First-principles data

Calculations on Zn(C2H5)2* + MoOF4* → Zn(C2H5)2F* + MoOF3* on Mo(110) with RPBE//rev-vdW-DF2 (remark: the barrier may be too low, as DFT didn't follow the whole path) yield an activation barrier with respect to the separately adsorbed reactants of 0.61 eV.

With r2SCAN+rVV10//rev-vdW-DF2, we obtain for the reaction CH2CHC(O)CHCCHC* + O* → CHCHC(O)CHCCHC* + OH* on Ru(0001) (remark: the same calculation in rev-vdW-DF2 missed its lab check) an activation barrier with respect to the separately adsorbed reactants of 1.69 eV.